Calculated properties

| Compound | Symmetry | Method | Lowest zone-centre optic mode frequency (negative when imaginary) [cm⁻¹] |
|---|---|---|---|
| YZnGaO4 | R3m | GGA-PBE | 94.59 |